Calculated properties

Compound, Space group, Theory, Remark, Result
RhPd₂As₆ (100) surface, No. 14, r2SCAN meta-GGA, -, r2SCAN molecular adsorption energy of H₂S -0.51 eV
Ti2Ir2Au2Al, Immm, r2SCAN meta-GGA, the magnetic order is undecided, magnetization M 0.08 μ_B/atom